Calculated properties

r2SCAN meta-GGA predicts that Hf4Mn in I4/m has an optical reflectivity R at 450 nm of 52 %, an optical reflectivity R at 550 nm of 51 %, an optical reflectivity R at 633 nm of 50 % and an optical reflectivity R at 650 nm of 50 %.